Computed values

[r2SCAN] La2Pd6BSb (space group R-3m, rhombohedral): unscreened plasma energy of free electrons = 2.52 eV, least unscreened plasma energy over polarisations = 2.32 eV, lowest plasmon = 10.47 eV, sunlight absorbed by an opaque piece = 48 %, daylight through a 10 nm film = 33 %, width of hyperbolic range = 0.00 eV
[HSE06] KHS4 (space group P-1, triclinic): calculated least direct gap = 2.30 eV, calculated band gap with spin-orbit coupling = 2.22 eV
[r2SCAN] YSc2Zn (space group Immm): interband ε2 (3 eV) = 9.8, interband ε2 (5 eV) = 5.0
[r2SCAN+U] Sr3BiFe2O9 (space group P-3m1, trigonal): plasma frequency = 1.60 eV, rms Fermi velocity = 4.33 ×10⁵ m/s, resistivity times mean free path = 83.9 ×10⁻¹⁶ Ω m², lowest plasma frequency = 0.19 eV, highest plasma frequency = 1.96 eV, resistivity times mean free path along best axis = 56.2 ×10⁻¹⁶ Ω m²
[r2SCAN] MgPd7 (space group Fm-3m, cubic): volume = 15.0 Å³ per atom
[r2SCAN] Y2NiPtSi4 (space group Amm2, orthorhombic): electrons per atom (filled shells, Y 4d) = 2.2, band centre from the Fermi level (filled shells, Y 4d) = -2.90 eV, electrons per atom (filled shells, Ni 3d) = 8.9, band centre from the Fermi level (filled shells, Ni 3d) = -2.72 eV, electrons per atom (filled shells, Pt 5d) = 8.9, band centre from the Fermi level (filled shells, Pt 5d) = -4.85 eV
[r2SCAN] Fe2RhCu (space group I4/mmm, tetragonal): mean interband ε2 from 800 to 2500 nm = 28
[r2SCAN+rVV10 shifted to the HSE06 gap] C22H24CuN6O10 (space group P-1, triclinic): onset of direct absorption at 1 per μm = 4.74 eV, calculated onset above band gap = 0.64 eV, onset of direct absorption at 10 per μm = 5.18 eV, direct absorption at 589 nm = 0.00 per μm, efficiency of an ideal solar cell 0.5 μm thick by direct absorption = 0.0 %
[r2SCAN] La3Au7Ge4 (space group C2/m, monoclinic): states at the Fermi level = 0.35 per eV per atom
[r2SCAN+rVV10] C17H15NO4 (space group P-1, triclinic): volume = 9.1 Å³ per atom
[r2SCAN] YAu4In (space group Cmmm): electrons per atom (filled shells, Y 4d) = 2.3, band centre from the Fermi level (filled shells, Y 4d) = -3.08 eV, electrons per atom (filled shells, Au 5d) = 9.6, band centre from the Fermi level (filled shells, Au 5d) = -4.69 eV, electrons per atom (filled shells, In 5s) = 1.3, band centre from the Fermi level (filled shells, In 5s) = -6.05 eV
[r2SCAN] Sb2O5 (space group Pbam): electron density of states mass = 0.16 m_e, effective density of conduction states at 300 K = 1.7e+18 per cm³, distance to the next conduction band = 2.95 eV, hole mass = 1.4 m_e, hole density of states mass = 1.7 m_e, effective density of valence states at 300 K = 5.6e+19 per cm³
[r2SCAN] KAgZrF6 (space group P312, trigonal): calculated least direct gap = 3.90 eV
[r2SCAN+U shifted to the HSE06 gap] NiCoO3 (space group P-1, triclinic): refractive index at long wavelengths = 2.98, electronic permittivity = 8.89, refractive index at 589 nm = 4.00, birefringence at long wavelengths = 0.262, birefringence at 589 nm = 1.007, onset of direct absorption at 1 per μm = 2.11 eV
[r2SCAN] Au8Zn2Al (space group C2/m, monoclinic): resistivity times mean free path along worst axis = 14.3 ×10⁻¹⁶ Ω m²
[r2SCAN] Au2In (space group Cmc21): volume = 20.1 Å³ per atom